PaP2S6 in P4_2/m / r2SCAN+rVV10 / absolute difference between majority- and minority-spin VBM energies: 1.71 eV / onset of opposite-spin states above the bottom of the conduction band: 0.41 eV
Sr2YAlCr2O7 in Ima2 / HSE06 / calculated band-gap energy: 3.13 eV